DFT results

IrSi2 [Fm-3m] by r²SCAN → D_calc 9.02 g cm⁻³, ΔE vs. competing phases 59 meV/atom, Fermi-level density of states 0.31 per eV per atom
Ti2Cd [I4/mmm] by PBEsol with the coupling to phonons → γ 7.88 mJ/(mol K²)
Sc3SiS2 [Immm] by r²SCAN → total magnetic moment per atom 0.0 μ_B/atom
K2ZnO2 [I4/mmm], temperature: 300 by r²SCAN → phonon thermal conductivity κph in the direction where it is highest, from the Boltzmann equation with r2SCAN at 300 K 4.54 W m⁻¹ K⁻¹, lowest directional κL at 300 K (r2SCAN, phonon BTE) 3.08 W m⁻¹ K⁻¹, κL,max/κL,min at 300 K (r2SCAN, BTE) 1.47, average lattice thermal conductivity κL at 300 K without isotope scattering (Boltzmann transport equation, r2SCAN) 3.62 W m⁻¹ K⁻¹, mean relative phonon linewidth at 300 K (BTE, r2SCAN) 4.1 %, phonon MFP at 50% of cumulative κL at 300 K from the Boltzmann transport equation with r2SCAN 12.2 nm